titanium carbide (Ti3C) [Immm] by HSEsol => density of states within about 0.2 eV of the Fermi energy 0.586 states/eV per atom, Fermi velocity averaged over the Fermi surface 3.599 10⁵ m/s
zirconium hafnium aluminum carbide (ZrHf3Al2C2) [P3m1], on the lattice of ZrNb3Al2C2 by HISS => density of states within about 0.2 eV of the Fermi energy 0.256 states/eV per atom